Calculated properties

With r2SCAN meta-GGA, we obtain for KSeO2F [P21/m] (+0.8% uniaxial strain along [100]) a lowest q = 0 optical phonon frequency ν_opt (minus sign if imaginary) of 47.64 cm-1.
With PBEsol0, we obtain for the beryllium selenide BeSe [P4₂/mnm] (+2% strain applied along the [001] axis) a computed lowest direct band-gap energy E_dir of 4.612 eV, an E(ε) − E(0) of 2.845 meV atom⁻¹ and a σ (uniaxial, tension positive) of 2.731 GPa. When unstrained BeSe (zincblende, F-43m) is measured, the smallest direct gap is 5.5 eV (direct gap at zone centre).
With DFT (PBEsol), we obtain for the tin cadmium selenide Sn₅CdSe₆ [C2/m] a G_VRH of 24.75 GPa, an E_Hill of 64.71 GPa, a Hill-averaged Poisson ratio of 0.307, a polycrystalline longitudinal elastic wave velocity v_l of 3.746 km s⁻¹, a transverse sound velocity v_t of the polycrystalline aggregate of 1.976 km s⁻¹ and a Debye temperature from elastic wave velocities of 222.7 K.
With vdW-DF-cx, we obtain for PbSi5C4Ge2 [P3m1] (remark: doubtful: it includes the strain energy of another functional's geometry) a formation energy per atom of 0.5 eV/atom.
Calculations on the zinc rhodium copper silicide ZnRhCuSi [F4̄3m] with DFT (PBEsol) yield a formation energy per atom of -0.2 eV/atom.
With CHGNet 0.3.0 (machine-learned potential), we obtain for the chromium germanide CrGe₂ [P6₂22] a cell volume per atom of 15 Å3/atom.
Calculations on WMoPt2 [I4/mmm] with r2SCAN meta-GGA yield a formation energy per atom of -0.2 eV/atom.
With DFT (PBEsol), we obtain for the scandium aluminum nitride ScAlN₂ [P4/mmm] (+2.4% (001) biaxial strain) a computed lowest direct band-gap energy E_dir of 0.596 eV.